DFT results

tetragonal ThCu2Si2(100) surface [I4/mmm, no. 139], 6.1 Å thick film / r2SCAN (remark: doubtful) / near-Fermi-level density of states (DOS, window half-width ≈ 0.2 eV) 0.590 states/eV per atom
tetragonal KLaTi2O6 [P4/mmm, no. 123], neutral missing O atom (site 3 of 3), 40-atom simulation cell / LDA (remark: doubtful) / net μ_spin per cell 0.499 Bohr magnetons / largest atomic spin magnetic moment 0.048 Bohr magnetons
α-cristobalite-like carbon dioxide(001) surface, 7.1 Å thick film / HSE06 / computed minimum direct energy gap 7.683 eV
rhombohedral Al2AsSb(11-20) surface [R3m, no. 160], 10.6 Å thick film / HSE06@PBE / ionization potential (IP) 5.3 eV
cubic LaAu(110) surface [Pm-3m, no. 221], 15.8 Å thick film / PBE (remark: doubtful: it includes the strain energy of another functional's geometry) / specific surface energy 0.8 J/m2
Li3Mg2, film, in (110) orientation,, about 9 Å thick, with scandium in place of the outermost lithium / PBE / nearest-neighbor distance averaged over all atoms 2.953 Å / thickness t measured between outermost atomic centres 8.223 Å / substituent–host NN distance in the slab 3.050 Å
gamma-TiAl [P4/mmm], neutral Al vacancy, 32-atom cell / PBE / mean radial displacement of the defect's first coordination shell (positive outward) 0.004 Å / maximum host-atom displacement 0.005 Å
monoclinic HfTi2N3 [P2/m, no. 10], neutral missing N atom (site 3 of 4), 24-site supercell, all Δμ = 0 relative to the elemental phases / PBE / formation enthalpy 2.5 eV
WS2, neutral S vacancy in a sheet, 36-atom cell / HSE06 / computed largest gap near E_F 2.011 eV / computed ε(lowest unoccupied) − ε(highest occupied) 2.011 eV
M'-yttrium tantalate [P2/c, no. 13], P-on-O substitution (4-fold site), 12.5% P-doped / PBEsol / a-axis lattice constant 5.119 Å / cell parameter along the b axis 5.897 Å / unit cell dimension c 5.867 Å / ⟨d_NN⟩ at the dopant site 2.499 Å / relative change in volume per atom 18.01 %
willemite-II silicon nitride [I-43d, no. 220], neutral missing N atom, 28-atom simulation cell / B3LYP / computed largest gap near E_F 2.334 eV / computed ε(lowest unoccupied) − ε(highest occupied) 0.000 eV / net μ_spin per cell 1 Bohr magnetons / largest atomic spin magnetic moment 0.101 Bohr magnetons; vs expt.: undoped Si3N4 (amorphous): band gap = 4.8 eV (photoelectron spectroscopy)
CuAu-type LiBi(110) surface, 4.7 Å thick film / WC (remark: doubtful) / near-Fermi-level density of states (DOS, window half-width ≈ 0.2 eV) 0.427 states/eV per atom
monoclinic Na3LiC2O6 [Cm, no. 8] / PBEsol / computed band gap E_g 3.9 eV
cubic Ti3W [Fm-3m, no. 225] / vdW-DF-cx / near-Fermi-level density of states (DOS, window half-width ≈ 0.4 eV) 1.790 states/eV per atom
C14 TaCo2(10-10) surface [P63/mmc, no. 194], 8.3 Å thick film / r2SCAN+rVV10 / near-Fermi-level density of states (DOS, window half-width ≈ 0.2 eV) 1.223 states/eV per atom / spin polarization P close to the Fermi level -33.01 % / largest atomic spin magnetic moment 1.750 Bohr magnetons
hexagonal tantalum diselenide (TaSe2) [P63/mmc, no. 194], atomically thin sheet, 2 layers thick / PBE / total DOS at the Fermi energy 0.905 states/eV per atom
trigonal WV3S4Te4 [P3m1, no. 156], I-on-Te substitution (site 3 of 4), 25% I-doped / PBE / near-Fermi-level density of states (DOS, window half-width ≈ 0.4 eV) 0.448 states/eV per atom / spin polarization P close to the Fermi level -21.99 % / net μ_spin per cell 1.76 Bohr magnetons / largest atomic spin magnetic moment 0.829 Bohr magnetons
rhombohedral Sc2InGaO6 [R3, no. 146], neutral native Sc interstitial, 40-site supercell, all Δμ = 0 relative to the elemental phases / PBEsol (remark: doubtful: it includes the strain energy of another functional's geometry) / formation enthalpy 0.7 eV
rhombohedral Ag3Au2Bi [R32, no. 155] / PBE / near-Fermi-level density of states (DOS, window half-width ≈ 0.4 eV) 0.310 states/eV per atom / Au5Bi–Ag5Bi mixing energy (R32 endmembers as reference) -25.81 meV/atom
Sr2TiNbO6 [P4/mmm], neutral O vacancy (next to 2 Nb), 30-atom cell / r2SCAN+D3(BJ)-ATM / near-Fermi-level density of states (DOS, window half-width ≈ 0.4 eV) 0.252 states/eV per atom
orthorhombic Ti2CuAl(110) surface [Pmmm, no. 47], 7.0 Å thick film / PET-OMAD-S (machine-learned potential) / specific surface energy 1.8 J/m2
cubic LaIn3(111) surface [Pm-3m, no. 221], 10.9 Å thick film / SevenNet-l3i5 (machine-learned potential) / specific surface energy 0.4 J/m2
ilmenite-type lithium tantalate [R-3, no. 148] / PBEsol / ρ 7.055 g/cm^3 / nearest-neighbor distance averaged over all atoms 1.958 Å / a-axis lattice constant 5.205 Å / unit cell dimension c 14.20 Å / average bond length from Ta to its 6 closest atoms 1.999 Å; vs expt.: LiTaO3 (trigonal (3m), R3c): density = 7.46 g/cm³ (single crystal)
orthorhombic Sc2TaNbO8 [Immm, no. 71] / LDA / E_f -3.5 eV/atom